Simulation summary

Formula & Functional & Surface energy [J/m²] & Clearing potential [eV] & Mean surface stress [N/m] & Distance to a phase boundary [eV] & Segregation energy [eV] \\
\hline
P incorporated in Si(001) at ε = −2% under H exposure with Δμ(H) = −0.5 eV & VASP (PBE) & 0.778 & -0.929 & 0.666 & 0.41 & -0.890 \\